Computed values

Calculations on Ti2NbAl5 in Pmm2 with DFT (r2SCAN) (remark: doubtful: it includes the strain energy of another functional's geometry) yield an E_f of -0.4 eV atom⁻¹. Calculations on LiIn in Pm-3m with PBEsol+SOC yield an E_f of -0.3 eV atom⁻¹. With PET-MAD-S 1.6 (machine-learned potential), we obtain for CsPbBr3 in Amm2 an E_f of -1.6 eV atom⁻¹. Calculations on BaPb2Sn3O9 in P4/mmm with MACE-MPA-0 (machine-learned potential) yield an E_f of -1.8 eV atom⁻¹. Calculations on PtPd2NiSi2 in P-4m2 with DFT (r2SCAN) (remark: doubtful: it includes the strain energy of another functional's geometry) yield an E_f of -0.6 eV atom⁻¹. With RPBE, we obtain for W2IrNi in Pmmm (remark: doubtful: it includes the strain energy of another functional's geometry) an E_f of -0.1 eV atom⁻¹. Experimentally, MgSiO3 (R-3) has a formation enthalpy of -1486.6 kJ/mol (ilmenite, 298 K). With SevenNet-l3i5+D3(BJ) (machine-learned potential), we obtain for akimotoite (MgSiO3) in R-3 an E_f of -2.8 eV atom⁻¹. Calculations on Ta2TiVC4 in P2/m with PET-OMat-S (machine-learned potential) yield an E_f of -0.7 eV atom⁻¹. With DFT (r2SCAN), we obtain for LaLuTa2O8 in P2 (remark: doubtful: it includes the strain energy of another functional's geometry) an E_f of -3.6 eV atom⁻¹. Calculations on Ga3Al2P3As2 in R3m with DFT (r2SCAN) (remark: doubtful: it includes the strain energy of another functional's geometry) yield an E_f of -0.6 eV atom⁻¹. With DFT (PBEsol), we obtain for Lu2GaYO6 in P-6m2 (remark: doubtful: it includes the strain energy of another functional's geometry) an E_f of -3.3 eV atom⁻¹. With r2SCAN+D3(BJ), we obtain for SnCuO2 in P4mm an E_f of -0.9 eV atom⁻¹. With DFT (PBEsol), we obtain for YLuAl2O6 in I-42m an E_f of -3.5 eV atom⁻¹. With PET-OMat-S (machine-learned potential), we obtain for Zn3S2Se in P3m1 (P3m1 configuration, 17% heteroatomic pairs) an E_f of -0.8 eV atom⁻¹. With DFT (PBE), we obtain for Ga2AlP2Sb in P3m1 an E_f of -0.3 eV atom⁻¹. With SevenNet-0 (machine-learned potential), we obtain for Al5P2As2Sb in R3m an E_f of -0.5 eV atom⁻¹. With PET-OMAD-S (machine-learned potential), we obtain for In3GaPAs3 in Pmm2 an E_f of -0.2 eV atom⁻¹. Calculations on ZrTaSiGe in Pmm2 with optB86b-vdW (remark: doubtful: it includes the strain energy of another functional's geometry) yield an E_f of -0.4 eV atom⁻¹. Calculations on ZrTaSi2 in Pmc2_1 with DFT (PBEsol) yield an E_f of -0.7 eV atom⁻¹. With SevenNet-0 (machine-learned potential), we obtain for Cs5RbBr6 in P-3m1 an E_f of -1.9 eV atom⁻¹. Calculations on Sc3InN4 in P-43m with PET-OMat-S (machine-learned potential) yield an E_f of -1.2 eV atom⁻¹. Calculations on Ta5C3 in P6_3/mcm with DFT (PBE) (remark: doubtful: it includes the strain energy of another functional's geometry) yield an E_f of 0.1 eV atom⁻¹. With MACE-MPA-0 (machine-learned potential), we obtain for SrNbO2Te in P4/mmm an E_f of -1.8 eV atom⁻¹. Calculations on CoCu in Imma with DFT (PBEsol) yield an E_f of 0.2 eV atom⁻¹. With DFT (PBEsol), we obtain for TiIn in R-3m (remark: doubtful: it includes the strain energy of another functional's geometry) an E_f of 0.0 eV atom⁻¹. Calculations on RbMnVF6 in Imma with PBE+U yield an E_f of -3.1 eV atom⁻¹. Calculations on Hf3Se4Te2 in P-3m1 with DFT (LDA) (remark: doubtful: it includes the strain energy of another functional's geometry) yield an E_f of -1.1 eV atom⁻¹. With PET-OMat-S (machine-learned potential), we obtain for Zn5Sb in R32 an E_f of 0.1 eV atom⁻¹. With PET-OMAD-S (machine-learned potential), we obtain for TiZrS3Se in P3m1 (remark: doubtful: it includes the strain energy of another functional's geometry) an E_f of -1.4 eV atom⁻¹. Calculations on W6IrPt in P4/mmm with MACE-MPA-0 (machine-learned potential) yield an E_f of 0.0 eV atom⁻¹. With DFT (LDA), we obtain for BiSb3Se3Te3 in R3m (remark: doubtful: it includes the strain energy of another functional's geometry) an E_f of -0.2 eV atom⁻¹. Calculations on WSnS4 in P-6m2 with DFT (LDA) yield an E_f of -0.5 eV atom⁻¹.